First-principles data

GGA-PBEsol predicts that ScCuSi (P63/mmc) (+0.8% biaxial strain in the (0001) plane) has a lowest optical phonon frequency at Γ (imaginary shown as negative) of -170.8 cm^-1. GGA-PBEsol gives TaRu$_2$Ag (I$\bar{4}$m2) a lowest optical phonon frequency at Γ (imaginary shown as negative) of 64.65 cm^-1.